Calculated properties

| Crystal | Case | Theory | Remark | Result |
|---|---|---|---|---|
| freestanding (010)-oriented HfO2 thin film 6 cation layers thick, cut from the ferroelectric orthorhombic Pca2_1 phase | polar axis c, 2×1 cell, bare, doped with 1 Si for Hf per 53 Å² cell, dopants in the outermost cation layer at the face with the higher vacuum level before doping | one-shot HSE06 on r2SCAN+rVV10 orbitals and geometries | not checked against measurements | ΔE_sol (reactant α-cristobalite, product m-HfO2) -0.289 eV per Si |
| freestanding (010)-oriented ZrO2 thin film 6 cation layers thick, cut from the ferroelectric orthorhombic Pca2_1 phase | c-polar, 2×1, unterminated surfaces, Si for Zr at 1 per 54 Å² cell, dopants sited in the second cation layer | r2SCAN on r2SCAN+rVV10 geometries | not checked against measurements | ΔE_sol (reactant α-cristobalite, product m-ZrO2) 0.757 eV per Si; change in vacuum-level discontinuity on dopant incorporation (surface near the dopants minus remote surface) -0.31 eV |